First-principles data

* bare Co(0001) slab, surface Co atom (bonded to H and 9 Co; level with the adsorbate-free surface's top heavy atom; one of 2 alike) beside reacted SiHCl3 (split into Cl2Si (on Co), H (on Co) and Cl (on Co)), coverage = 1.19/nm2: PBEsol ΔSCF on r2SCAN+rVV10 geometries (remark: its lab check passed, but had no case like this; other products may be lower; about the mean of a spin-split line) core-level Co 2p3/2 binding-energy shift (relative to the substrate's own line) -0.17 eV
* (111)-oriented CoSi2 with a bare surface ending in the atomic planes Si, Co, Si, surface Co atom (bonded to 7 Si, and to C of the adsorbate; 0.4 Å below the adsorbate-free surface's top heavy atom) beside reacted EtCOOH (split into C3H5O (on Co and Si) and OH (on Si)), coverage = 0.91/nm2: r2SCAN ΔSCF on r2SCAN+rVV10 geometries (remark: its lab check passed, but had no case like this; other products may be lower) core-level Co 2p3/2 binding-energy shift (relative to the substrate's own line) 0.40 eV, initial-state part of the Co 2p3/2 shift (relative to the substrate's own line) 0.44 eV, final-state (screening) part of the Co 2p3/2 shift (relative to the substrate's own line) -0.04 eV